DFT results

Compound  Space group  Functional  Net moment [μB per atom]
hexagonal Ca3CrSbO3  P63/m  r²SCAN+rVV10  0.00
tetragonal GdZnCl5  P4/n  r²SCAN  0.00